First-principles data

We ran r2SCAN on W2Si3C5 (Imm2, orthorhombic) and found that its lattice constant a is 3.164 Å, its lattice constant b is 15.49 Å, its lattice constant c is 4.704 Å, its density is 7.376 g/cm³, its mean distance to the nearest neighbour is 1.924 Å and its mean distance from W to its 4 nearest neighbours is 2.060 Å.